Simulation summary

According to r²SCAN+D3(BJ)-ATM, Si substituting for C in Sc2CF2 (space group P-3m1) (12.5% Si) has a theoretical widest band gap in the vicinity of the Fermi level of 0.822 eV and a theoretical HOMO-LUMO energy gap ΔEHL of 0.822 eV.
According to r²SCAN+rVV10, a neutral Ge vacancy (site 8 of 15) in Ge15Si (space group P1) (32-atom cell, Ge-rich) (remark: doubtful) has a formation enthalpy of 2.6 eV.
At the r²SCAN+D3(BJ) level, a neutral Pt-on-S antisite in PtSTe (space group C2/m) (36-atom cell) shows an electronic DOS in a window of about ±0.4 eV centered on the Fermi energy of 0.211 states/eV per atom.
At the hybrid DFT (HSE06) level, In2AsPS6 (space group Imm2) shows a ρ of 3.268 g/cm³, an average nearest-neighbor distance of 2.287 Å, an a of 7.206 Å, a lattice constant b of 8.133 Å, a c-axis length of 9.154 Å and an average bond length from P to its 4 closest atoms of 2.048 Å.
At the r²SCAN+D3(BJ) level, a neutral lutetium-site vacancy in LuScZrO5 (space group Cmc21) (32-atom cell, from the pure elements) (remark: doubtful: it includes the strain energy of another functional's geometry) shows a formation enthalpy of 14.5 eV.
According to DFT (PBEsol), the (101) surface of VW (space group P4/nmm) (8.2 Å film) has an electronic DOS in a window of about ±0.2 eV centered on the Fermi energy of 0.869 states/eV per atom.
At the r²SCAN+rVV10 level, Co3AuSn2 (space group P-3m1) (remark: doubtful: it includes the strain energy of another functional's geometry) shows a ΔEf of 0.2 eV/atom.
At the PBEsol+DMFT level, the (010) facet of Cr5Al (space group Cmmm) (12.1 Å film) shows a long-time d-shell moment in the paramagnet (maximum over sites) of 2.869 μ_B and a largest instantaneous d-shell moment m_inst of 3.346 μ_B.
According to MVS, the (110) surface of Hf4Pd (space group I4/mmm) (6.8 Å film) has a work function Φ of 3.9 eV.
At the DFT (r2SCAN) level, a neutral scandium-site vacancy (site 3 of 3) in Sc6AlN7 (space group C2/m) (42-atom cell) shows a theoretical widest band gap in the vicinity of the Fermi level of 1.032 eV and a theoretical HOMO-LUMO energy gap ΔEHL of 0.000 eV.
At the mBEEF level, a cadmium-for-magnesium substitution in MgYAu2 (space group P63/mmc) (1 in 8) shows an electronic DOS in a window of about ±0.4 eV centered on the Fermi energy of 0.497 states/eV per atom.
At the DFT (PBEsol) level, the (11-20) surface of Ru3Ir3Co (space group R3m) (6.7 Å film) shows an electronic DOS in a window of about ±0.2 eV centered on the Fermi energy of 1.336 states/eV per atom, a near-EF spin polarization of -6.39 % and a highest spin moment of any atom of 1.789 μ_B.